{"compound": "Zr4TiN5", "space_group": "I4/m", "system": "neutral Zr vacancy, 30-atom cell, from the pure elements", "method": "r²SCAN+SOC", "remark": "doubtful: it includes the strain energy of another functional's geometry", "energy of formation [eV]": 2.49}
{"compound": "In₂Ti₂N", "space_group": "No. 166", "system": "neutral antisite In on the Ti sublattice, 35-atom supercell, elemental reference states", "method": "hybrid DFT (HSE06)", "remark": "doubtful: it includes the strain energy of another functional's geometry", "energy of formation [eV]": 3.34}
{"compound": "ordered TaW₀.₅Mo₀.₅N₂", "space_group": "No. 10", "system": "neutral vacant Mo site, 32-atom supercell, elemental reference states", "method": "DFT (r2SCAN)", "energy of formation [eV]": 0.35}
{"compound": "Cd2Hg2SSe3", "space_group": "R3m", "system": "neutral Se vacancy (next to 1 Cd and 3 Hg), 32-atom cell, from the pure elements", "method": "DFT (r2SCAN)", "energy of formation [eV]": 2.19}
{"compound": "CoRuTiGe", "space_group": "No. 216", "system": "neutral vacant Ru site, 32-atom supercell, elemental reference states", "method": "BEEF-vdW", "remark": "doubtful: it includes the strain energy of another functional's geometry", "energy of formation [eV]": 0.56}
{"compound": "HfCs₂BrI₅", "space_group": "No. 107", "system": "neutral antisite I on the Hf sublattice, 36-atom supercell, elemental reference states", "method": "DFT-PBEsol", "energy of formation [eV]": 6.08}
{"compound": "BaPtPdIn2", "space_group": "P4/nmm", "system": "neutral Ba interstitial, 30-atom cell, from the pure elements", "method": "rev-vdW-DF2", "remark": "doubtful: it includes the strain energy of another functional's geometry", "energy of formation [eV]": 2.84}
{"compound": "TlCdZrF7", "space_group": "Cmcm", "system": "neutral Tl vacancy, 40-atom cell, from the pure elements", "method": "hybrid DFT (HSE06)", "remark": "doubtful: it includes the strain energy of another functional's geometry", "energy of formation [eV]": 3.69}
{"compound": "Al₃Ga₄P₂As₅", "space_group": "No. 8", "system": "neutral antisite As on the Ga sublattice (site 4 of 4), 42-atom supercell, elemental reference states", "method": "DFT (LDA)", "remark": "doubtful: it includes the strain energy of another functional's geometry", "energy of formation [eV]": 1.98}
{"compound": "GaHf₃C₂", "space_group": "No. 194", "system": "neutral antisite Ga on the C sublattice, 36-atom supercell, elemental reference states", "method": "hybrid DFT (HSE06)", "remark": "doubtful: it includes the strain energy of another functional's geometry", "energy of formation [eV]": 4.78}
{"compound": "SrGe₂As₂", "system": "neutral vacant Ge site in a sheet, 35-atom supercell, elemental reference states", "method": "DFT (r2SCAN)", "energy of formation [eV]": 1.17}
{"compound": "NiCoMo₂", "space_group": "No. 123", "system": "neutral antisite Co on the Ni sublattice, 32-atom supercell, elemental reference states", "method": "DFT (r2SCAN)", "energy of formation [eV]": 0.45}
{"compound": "ZrSn4S2Se8", "space_group": "P1", "system": "neutral Se vacancy (site 2 of 8), 30-atom cell, from the pure elements", "method": "r²SCAN+D3(BJ)-ATM", "energy of formation [eV]": 1.27}
{"compound": "ZnIr₂Sc₃", "space_group": "No. 123", "system": "neutral antisite Ir on the Sc sublattice (14-fold site), 24-atom supercell, elemental reference states", "method": "r²SCAN+SOC", "remark": "doubtful: it includes the strain energy of another functional's geometry", "energy of formation [eV]": 1.78}
{"compound": "NiIr₃Si₂", "space_group": "No. 115", "system": "neutral vacant Ir site (site 3 of 3), 24-atom supercell, elemental reference states", "method": "DFT (r2SCAN)", "energy of formation [eV]": 1.91}
{"compound": "Al₃AgLa₃Ge₂", "space_group": "No. 157", "system": "neutral vacant Al site, 27-atom supercell, elemental reference states", "method": "DFT (r2SCAN)", "energy of formation [eV]": 0.91}